{"compound": "pristine Cu(100) compared to a-SiO2 with a surface OH density of 4.1 per nm²", "system": "initial uptake of (cyclopentadienyl)tris(dimethylamido)hafnium with no inhibitor, precursor at 10 Pa", "method": "transition-state theory on optB88-vdW//r²SCAN+rVV10 (no better than guessing on published processes)", "remark": "r2SCAN+rVV10 missed its lab check on sticking probabilities; first steps on ideal surfaces, not a film's selectivity; one patch of a glass that a learned potential made; the limits are for a further step that takes 1 s or no time; the slab has a lower form; this approach missed its lab check on selectivity; uptake on Cu(100) may be too high", "lower limit of log10 of the uptake rate on Cu(100) over that on SiO2 (150 °C)": -2.1, "lower limit of log10 of the uptake rate on Cu(100) over that on SiO2 (350 °C)": -6.9, "upper limit of log10 of the uptake rate on Cu(100) over that on SiO2 (150 °C)": 0.0, "upper limit of log10 of the uptake rate on Cu(100) over that on SiO2 (350 °C)": -4.1}